Simulation summary

crystal  symmetry  functional  distance to the next valence band of its spin [eV]
Fe2TcBr8  C2/m  r2SCAN+U+rVV10  0.10
Cs3PbMn2Br9  P-3m1  r2SCAN+U+rVV10  0.47
Ca2MnO6Sb  P-1  r2SCAN+U  0.02
Cl6K3U  P2_1/c  r2SCAN+U  0.00